Simulation summary

LDA run on W7Co in C2/m, #12, on the lattice of W7Mo finished: density of states N(E) averaged over approximately EF ± 0.2 eV = 0.823 states/eV per atom, spin polarization P close to the Fermi level = -16.57 %, maximum local spin moment = 1.218 μB